According to PET-OMat-S (machine-learned potential), a (11-20)-oriented surface of PdNi2InSb (P3m1) (6.3 Å slab) has an E_surf of 1.0 J/m2.